Simulation summary

Formula	Space group	Case	Functional	Result	measured
tetragonal Cu2 O5 Zn3	I4̄m2, tetragonal	-	r2SCAN+U	volume 11.4 Å³/atom	-
tetragonal Ga2 H3 Nb1 Sb1 Ti8 (001)	P4/mmm, tetragonal	-	r²SCAN	surface energy 1.56 J/m2	-
rhombohedral Nb1 O6 Ta1 Tl2	R3, rhombohedral	-	r2SCAN with independent particles and HSE06's gap	Abbe number 22.7; spread of the onset of absorption between polarisations 0.03 eV; electronic permittivity by independent particles 3.92; limiting solar efficiency of a film 500 nm thick 0.0 %; absorption coefficient at 589 nm 0.00 per μm	-
tetragonal Ga2 Mg1 P4 Si1	I4̄2m, tetragonal	-	r2SCAN+rVV10	net moment 0.00 μB/atom	-
cubic Fe2 W1 Zn1	Fm3̄m, cubic	-	r²SCAN	shear modulus 101 GPa; Young's modulus 255 GPa	-
cubic Al1 Co1 Ru1 Ti1	F4̄3m, cubic	gap: HSE06, wavelength: 365, period: 100, width: 30, height: 150	Meep, on PBEsol	wire-grid extinction ratio at 365 nm 43.1 dB; wire-grid transmittance at 365 nm 63 %	-
HgAl2SiSb4	I-42m	(110) surface	r²SCAN	surface energy 0.55 J/m2	-
LiBi3S5	C2/m	-	r2SCAN+rVV10	bulk modulus 47 GPa	-
HgSe	P42/mnm	-	r2SCAN+D4	calculated band gap 0.00 eV	HgSe (F-43m): band gap 0.0 eV (zero-gap material)
hexagonal Co1 Sb3 Zr5 (0001)	P6₃/mcm, hexagonal	NM calculation	GGA-PBEsol	surface energy 1.51 J/m2	-
SbAsTe3	C2/m	-	r2SCAN+rVV10	energy of formation -0.05 eV/atom	-
orthorhombic Al1 Cu1 Mg2 S4	Pmn2₁, orthorhombic	-	r2SCAN, of the electrons alone, at long wavelengths	birefringence 0.049; refractive index 2.171	-
tetragonal Mo1 N3 Pr1	I4₁, tetragonal	-	r²SCAN	shear modulus 64 GPa; Young's modulus 167 GPa	-
orthorhombic Ba1 Bi1 Mg2 Sb1	Pnma, orthorhombic	-	r²SCAN	electronic permittivity by r2SCAN 10.48	-
4Hb-tantalum disulfide	P6₃/mmc, hexagonal	-	optB86b-vdW	energy of formation -1.13 eV/atom	TaS2 (hexagonal): formation enthalpy -354 kJ/mol (298 K)
monoclinic Se1 Si2 Te5 Tl4	P2₁, monoclinic	temperature: 300	Boltzmann equation in r2SCAN+rVV10	mean lattice thermal conductivity at 300 K by the Boltzmann equation in r2SCAN 0.22 W/(m K); lattice thermal conductivity in its worst direction at 300 K by the Boltzmann equation in r2SCAN 0.19 W/(m K); ratio of the best direction's lattice thermal conductivity to the worst's at 300 K by the Boltzmann equation in r2SCAN 1.39; mean width of the phonons, as a share of their frequency, at 300 K by the Boltzmann equation in r2SCAN 6.95 %; share of the lattice thermal conductivity that is tunnelling between modes at 300 K by the Boltzmann equation in r2SCAN 49.99 %	-
tetragonal Li1 O1 Sr1	P4/nmm, tetragonal	-	r2SCAN, from the optical spectrum	plasma energy of the free electrons 3.11 eV	-
tetragonal Ag2 Cd1 Ge1 O4	I4̄, tetragonal	-	r²SCAN	energy of formation -1.02 eV/atom	-
tetragonal Pb2 Po1 Te1	I4₁/amd, tetragonal	-	HSE	calculated band gap 0.87 eV	-
cubic gold diantimonide (100)	Pa3̄, cubic	-	r2SCAN+rVV10	work function 4.62 eV	-
orthorhombic B1 Ta1 W2 (021)	Cmcm, orthorhombic	-	r²SCAN	surface energy 3.34 J/m2	-
monoclinic Al1 F5 H1 K2 O1	P2, monoclinic	-	HSE	calculated least direct gap 7.27 eV	-
orthorhombic Ag1 Cs2 Sb1 Se4	Fddd, orthorhombic	-	r2SCAN+rVV10	volume 35.2 Å³/atom	-
LiGaTi2O6	Cm	-	DD-r2SCANH with spin-orbit coupling	calculated band gap 5.15 eV	-